Computed values

* otherwise Cl-covered Si(001)-2×1 with rebonded SB steps, reaction H* + H* → H2(g) (recombinative desorption) at two neighbouring rebonded atoms at a step's foot (Si-H and Si-H), 4.73 nm² cell: rev-vdW-DF2//r2SCAN+rVV10 (remark: r2SCAN+rVV10 missed its lab check on barriers) E$_{act}$ 2.11 eV, reverse barrier height with respect to the products in their adsorbed state -0.09 eV, overall kinetic barrier for reaction and desorption (largest cumulative climb between any state and a later one) 2.28 eV
* OH-terminated α-quartz SiO$_2$(0001) (geminal silanols, 9.7 OH/nm²), etch step (*O)2SiF2 + CH3F(g) → (*O)SiF3 + *OCH3 (CH3F breaking the Si-O back bond), 1.44 nm² cell: rev-vdW-DF2//r2SCAN+rVV10 (remark: r2SCAN+rVV10 missed its lab check on barriers) E$_a$ (from the adsorbed state) 3.13 eV, ΔE$_{TS}$ vs. isolated reactants 2.73 eV, back-reaction barrier from an intermediate 1.26 eV